DFT results

At the HISS level, a vacancy on the Si sublattice near the nitrided SiO2/4H-SiC interface on the polar faces (0.6 Å into the 4H-SiC from interface 1, the Si face, (0001), of 4H-SiC against nitrided SiO2, at a site bonded to 3 C + 1 N) (remark: one site in one model; a metastable level in HSE06; the defect moves or rebonds away from this site; a broken-symmetry spin state; the same calculation in HSE06 missed its lab check) shows a position of the +1/-1 charge transition level relative to the valence-band maximum of 4H-SiC of 2.24 eV and a position of the 0/-1 charge transition level relative to the valence-band maximum of 4H-SiC of 2.01 eV.